DFT results

[HSE] rhombohedral ZnSc2Ga2O7 (space group R3m, no. 160): B (HSE06) = 192 GPa, HSE06 shear modulus G = 79 GPa, modulus of elasticity (HSE06) = 209 GPa
[HSE] Rh2O3 (space group Pbcn): B (HSE06) = 271 GPa, HSE06 shear modulus G = 141 GPa, modulus of elasticity (HSE06) = 361 GPa